- a-Si3N4 with 4.3 NH2/nm² and 4.3 NH/nm², Si atom (in C3H9Si; bonded to 3 C, and to N of the surface) of the adsorbed product of the step N-H* + SiMe3(NMe2) → N-SiMe3* + HNMe2, coverage 0.86 per nm²: r²SCAN ΔSCF on r²SCAN+rVV10 geometries (remark: its lab check passed, but had no case like this; one small patch, and a learned potential made the glass; the surface is metastable, as it has a lower form; the product may have lower forms) E_B(Si 2p3/2) (adsorbate-free surface E_vac = 0, calibrated to one experimental line) 104.49 eV, Si 2p3/2 binding energy shift relative to the substrate peak -0.74 eV, Si 2p3/2 core-level shift excluding final-state screening, relative to the same line of the substrate -1.10 eV, final-state term of ΔE_B(Si 2p3/2) relative to the substrate peak 0.36 eV
- bare Ru(0001), reaction [C2H3O2]* + AlMe3 → Me* + [C2H3O2]AlMe2* (AlMe3 = trimethylaluminium) at a full inhibitor layer of acetic acid (bound by AcOH → C2H3O2* + ½ H2; 7.6 per nm²), less one molecule per cell,, 1.57 nm² cell: optB88-vdW//r²SCAN+rVV10 (remark: not checked against measurements; a higher saddle may lie on the way; an unconfirmed saddle) transition-state energy referenced to the reactants at infinite separation 0.10 eV, activation barrier relative to the adsorbed state 0.85 eV
- a-InGaZnO (In:Ga:Zn = 4:2:3), O atom (bonded to 2 Ga and 2 Zn; 3.98 Å from the defect) at interstitial H (charge -1; as a hydroxyl; nearest metals Zn at 2.4 Å, Zn at 2.6 Å, Ga at 2.7 Å, In at 2.8 Å and In at 2.8 Å): r2SCAN (remark: such values missed their lab check; a learned potential made the glass; metals trap two of the electrons, and in HSE06 such forms are almost never as stable as charge +1) oxygen-17 quadrupolar coupling C_Q -2.79 MHz, quadrupolar asymmetry parameter η_Q 0.25
- reaction Cu(dmap)* → Cu(CH3N(CH3)CH2C(CH3)O)* + H* on Al-terminated θ-CuAl2(001), dmap: 1-dimethylamino-2-propoxide: harmonic transition-state theory on RPBE//rev-vdW-DF2 (remark: the barrier may be too low, as DFT didn't follow the whole path) log10 of the rate constant of the forward reaction in s⁻¹ at 200 °C -0.6, log10 of the rate constant of the forward reaction in s⁻¹ at 300 °C 1.9, log10 of the rate constant of the forward reaction in s⁻¹ at 400 °C 3.7, lg(k_rev/s⁻¹) at 300 °C, site-normalised, unit coverages 6.0
- gas-phase CH3⁺ formation via e⁻ + CF3CF2CH3 → C2F5 + CH3⁺ + 2e⁻, parent molecule: 1,1,1,2,2-pentafluoropropane: CCSD(T)//ωB97X-D3(BJ) thermochemical threshold E_th(0 K) 14.07 eV
- SiHI2 adsorbed on the Ni/Si-terminated NiSi(111) surface: rev-vdW-DF2 (remark: some starts fell apart, so it may be short-lived) q_ads (Bader) -0.05 e, ΔΦ (after minus before adsorption) at one adsorbate per 1.16 nm² -0.15 eV, ω_max of the adsorbate (harmonic) 2099 cm⁻¹
- B–O bond cleavage in B(OH)2-OB(OH)2 (a cluster model of B2O3) by H3PO4 in aqueous solution, 3 further explicit waters, etchant at 1 mol/L, associative path: PBE0-D3(BJ)/SMD//B3LYP-D4 (remark: this method missed its lab check) ΔG of the reactant complex vs. separated reactants (25 °C) 22.7 kJ/mol, first transition-state free energy referenced to the reactants at infinite separation (boron–oxygen bond formation, 25 °C) 42.5 kJ/mol, relative free energy ΔG of the adduct IM1 at 25 °C (separated reactants taken as zero) 36.3 kJ/mol, ΔG of the second intermediate vs. separated reactants (adduct, 25 °C) 43.3 kJ/mol, G_rel of the 3rd TS (B-O bond-breaking step, T = 25 °C, zero at isolated reactants) 45.9 kJ/mol, Gibbs free energy change from the separated reactants to the product complex at 25 °C 13.0 kJ/mol
- InGaZnO4 (amorphous, low density, 5.53 g/cm³), Ga atom (bonded to 4 O at 1.81 to 1.87 Å), defect-free, quenched sample 4: r²SCAN with semicore states (remark: such values missed their lab check; a learned potential made the glass) nuclear quadrupole coupling constant C_Q of ⁷¹Ga 20.3 MHz
- isolated neutral Kr–Lu atom pair, lowest electronic state found, relative to the separate atoms: scalar-relativistic PBE0 (remark: not checked against measurements) interaction energy at a separation of 0.35 Å 8749.1 eV, interaction energy at a separation of 0.4 Å 5955.6 eV, interaction energy at a separation of 0.45 Å 4194.6 eV, interaction energy at a separation of 0.5 Å 3021.2 eV, interaction energy at a separation of 0.6 Å 1590.2 eV, interaction energy at a separation of 0.7 Å 887.0 eV
- N-vacancy defect near the interface between Si3N4 and Si(001), 2.1 Å into the amorphous Si3N4 from interface 1, total charge +2, reaction: H in the N vacancy → the vacancy + H on a nearby anion: HSE06 (remark: one path at one site in one model; more than one step, with one saddle converged; the products have a lower arrangement; not checked against measurements) E_TS − E_FS 0.90 eV
- wurtzite ZnO [P63mc], Ga on Zn's site next to a vacancy of Zn, charge 0, spin 1/2, about C1 symmetry, nucleus: Zn with 4 O at 1.93 to 2.00 Å, 2.0 Å from the atom with the most spin: HSE06 (remark: the isotropic part lacks core polarization) ⁶⁷Zn isotropic hyperfine interaction A_iso -18.6 MHz, ⁶⁷Zn dipolar hyperfine coupling T (A∥ = a_iso + 2T) -1.74 MHz
- O-vacancy defect near the interface between SiO2 and Si(111), 1.0 Å into the amorphous SiO2 from interface 2, at a site bonded to 2 Si: HISS (remark: one site in one model; shallow levels aren't counted) charge state stable for all Fermi levels in the Si band gap 0.00 e